DFT results

HfSnS3Te (P3m1) by SCAN+rVV10 => calculated bandgap energy 0.00 eV
orthorhombic perovskite lanthanum yttrium oxide, (001) biaxial strain, ε_∥ = +2.4%, ε_⊥ = 0 by evGW0@PBEsol => calculated bandgap energy 7.73 eV
AgLaSn (P63/mmc, no. 194) by OFR2 => calculated bandgap energy 0.00 eV
In3GaSb4 (I-42m) by WC => calculated bandgap energy 0.00 eV
Co2NiSn2 (R3m, no. 160) by DFT (PBEsol) => calculated bandgap energy 0.00 eV
CaCu2SiAs (I4mm, no. 107), in the CaPd2SiAs lattice by HSE06 hybrid DFT => calculated bandgap energy 0.00 eV
Ga4Al2AsSb5 (P3m1, no. 156) by HSE06 hybrid DFT => calculated bandgap energy 0.23 eV
LaZn2AlGe (Imm2, no. 44) by HSE12s+SOC => calculated bandgap energy 0.00 eV
LiVTe2 (P63/mmc, no. 194) by MS-B86bl => calculated bandgap energy 0.44 eV
Co2HfSi2 (I4/mmm, no. 139), (100) biaxial strain, ε_∥ = +1.5%, ε_⊥ = 0 by HSE06 hybrid DFT => calculated bandgap energy 0.00 eV
Lu2BiAsO8 (C2, no. 5) by HSE12 => calculated bandgap energy 3.62 eV
LaYCu2S4 (P-3m1) by DFT-LDA => calculated bandgap energy 1.69 eV
InGa2AlO6 (R-3), at 10 GPa by HSE06 hybrid DFT => calculated bandgap energy 4.78 eV
PbMgZn2Se2Te2 (Cm, no. 8), in the PbZn2CdSe2Te2 lattice by B1WC => calculated bandgap energy 1.81 eV
BaSrCaMoO6 (F-43m, no. 216) by r2SCAN meta-GGA => calculated bandgap energy 2.48 eV
LaPt4Pd (F-43m, no. 216) by DFT (PBEsol) => calculated bandgap energy 0.00 eV
Pb4SSe2Te (R3m, no. 160) by HSE06 hybrid DFT => calculated bandgap energy 0.87 eV
Bi3AsSe6 (R3m) by HSE06+D3(BJ) => calculated bandgap energy 0.56 eV
InLa2 (I4/mmm) by DFT (PBEsol) => calculated bandgap energy 0.00 eV
Al3PAs2 (Imm2, no. 44), at 4 gigapascals by MN12-SX => calculated bandgap energy 2.15 eV
Ag2Al2S3Te (C2, no. 5) by r2SCAN meta-GGA => calculated bandgap energy 2.07 eV
Ti2Mg (Cmcm, no. 63), in the Ti2In lattice by r2SCAN meta-GGA => calculated bandgap energy 0.00 eV
Zr2PtSi2 (P4/mbm, no. 127) by mBEEF => calculated bandgap energy 0.00 eV
V3CuAg (Cmcm, no. 63) by HSE06 hybrid DFT => calculated bandgap energy 0.00 eV
Pb3S2Se (C2/c), -2.4% biaxial strain in the (001) plane by HSE06 hybrid DFT => calculated bandgap energy 0.41 eV
TaInS2 (P-6m2, no. 187) by TM => calculated bandgap energy 0.00 eV
InGa2AlAs4 (R3m) by HSE06 hybrid DFT => calculated bandgap energy 0.89 eV
Ta2MoVS8 (Pmm2, no. 25) by HSE06+D3(BJ) => calculated bandgap energy 0.00 eV
SbAsN2O2 (P1, no. 1) by optB86b-vdW => calculated bandgap energy 1.44 eV
Rb4TeSe (P4/mmm, no. 123) by DD-PBE0 => calculated bandgap energy 3.67 eV
BaSiP2O8 (C2/m, no. 12), at 1.5 gigapascals by BEEF-vdW => calculated bandgap energy 5.59 eV
scheelite lutetium orthovanadate, at 10 gigapascals by HLE16 => calculated bandgap energy 2.59 eV [measured: LuVO4 (I41/amd) at ambient pressure: band gap = 3.8 eV (single crystal)]